perovskite CaTiO3 with 4 Bi for Ca and 4 Sc for Ti in 8 formula units, one quasi-random cell, stress-free, space group Cc; r²SCAN+rVV10 (remark: not checked against measurements); average Sc bond length: 2.084 Å; shortest Sc–ligand distance: 2.018 Å; effective number of nearest neighbors around Sc: 5.8; maximum atomic displacement of Sc relative to its ideal position: 0.24 Å; maximum atomic displacement of O relative to its ideal position: 0.70 Å